Calculated properties

c-BP, N replacing P (N_P), charge-neutral / r2SCAN + T-matrix and Boltzmann transport (remark: this method missed its lab check) / threshold defect concentration (lowering the lattice thermal conductivity at 300 K by 10%) 3.1e+19 cm⁻³ / threshold defect concentration (lowering the lattice thermal conductivity at 300 K by 50%) 5.3e+20 cm⁻³